molybdenum (Mo) in No. 229, Mo-site Sn at an edge dislocation with b ∥ ⟨100⟩, b = ⟨100⟩, ξ ∥ ⟨011⟩, (011) glide plane, defect repeated periodically every 8.9 Å along the line by PBEsol -> Sn nearest-neighbour distance at the dislocation core 2.91 Å, Loewdin partial charge of the tin atom at the dislocation core -0.47 e, distance from the dislocation core center to the most stable site 3.1 Å, excess Voronoi cell volume at its preferred segregation site in the solute-free core 18.1 %